DFT results

PET-OMat-S (machine-learned potential) predicts that HgGe2SnTe4 (Cmmm, no. 65) has a K0 of 44 GPa.